* CaLa$_{2}$Pt$_{2}$ (Pmmn): r2SCAN+rVV10 formation energy -0.98 eV atom⁻¹
* Ba2ThC6 (C2/c): r2SCAN+rVV10 formation energy -0.20 eV atom⁻¹